First-principles data

## cadmium sulfide (C2/m, #12)
r2SCAN+rVV10 results
magnetic moment: 0.00 μ_B/atom

## strontium pyrotantalate (Fd-3m, #227)
r2SCAN+rVV10 results
magnetic moment: 0.00 μ_B/atom

## CaAl2S4 (P-3m1)
r2SCAN+rVV10 results
magnetic moment: 0.00 μ_B/atom

## SrSi4O9 (C2, #5)
DFT-r2SCAN results
magnetic moment: 0.00 μ_B/atom

## ZnIn3Al3SnN8 (P1, #1)
r2SCAN+rVV10 results
magnetic moment: 0.00 μ_B/atom

## Ir2Si (P2/m, #10)
DFT-r2SCAN results
magnetic moment: 0.00 μ_B/atom

## Tl2OsO5 (P63/m, #176)
DFT-r2SCAN results
magnetic moment: 0.00 μ_B/atom

## KBaCuTeO6 (Imm2, #44)
r2SCAN+rVV10 results
magnetic moment: 0.00 μ_B/atom

## Pt14CuGe (R3m)
DFT-PBEsol results
magnetic moment: 0.00 μ_B/atom

## Ca3MoO6 (R-3c)
r2SCAN+U results
magnetic moment: 0.00 μ_B/atom

## SrPdSnSe2S2 (P4/nbm)
DFT-r2SCAN results
magnetic moment: 0.00 μ_B/atom

## LaTiSbO6 (P2/c, #13)
DFT-r2SCAN results
magnetic moment: 0.00 μ_B/atom

## Co8(TeO4)(SO4)7 (Cmm2)
DFT-HSE06 results
remark: the magnetic order is undecided
magnetic moment: 0.00 μ_B/atom

## MoOsSi (Pnma, #62)
DFT-r2SCAN results
magnetic moment: 0.00 μ_B/atom

## NaAcN2H2 (C2/m, #12)
DFT-r2SCAN results
magnetic moment: 0.00 μ_B/atom

## Li11Ga4C24 (P-3m1, #164)
DFT-r2SCAN results
magnetic moment: 0.00 μ_B/atom